* AlNi in Pm-3m, Hf randomly substituted for Al, defect-to-lattice-site ratio 2.8:100, corresponding to 6% of the aluminum positions: DFT-PBEsol shortest Hf–Hf distance 2.99 Å, minimum Hf–Al nearest-neighbor distance 2.83 Å, minimum Hf–Ni nearest-neighbor distance 2.52 Å, shortest Al–Al distance 2.76 Å, minimum Al–Ni nearest-neighbor distance 2.43 Å, shortest Ni–Ni distance 2.73 Å